HSE06 gives orthorhombic HfTaNbWSi₂ (#38) (remark: doubtful: it includes the strain energy of another functional's geometry) an energy relative to the Cm order of 0.472 meV/atom.